First-principles data

clean amorphous Al<sub>2</sub>O<sub>3</sub> surface, surface Al atom (bonded to 5 O; 2.4 Å below the adsorbate-free surface's top heavy atom) beside intact adsorbed PH3, surface concentration Γ = 0.90 nm⁻² by r2SCAN+rVV10 (remark: one small patch, and a learned potential made the glass) → shortest Al–O bond length 1.78 Å, length of the longest aluminum–oxygen bond 2.04 Å